First-principles data

compound & case & functional & bond order (Wiberg) of the Si–O linkage to the departing fragment & IAO-derived charge of the silicon center [e] & net atomic charge of the leaving O from IAO population analysis [e] \\
\hline
first intermediate in the aqueous cleavage of the Si-O bond of SiF2-O in the ring SiF2O(SiH2O)4 (a cluster model of SiO2) by water & 3 further explicit waters, in pure water, associative path; at this point: adduct & ωB97M-V/SMD//B3LYP-D4 & 0.69 & 1.97 & -1.02 \\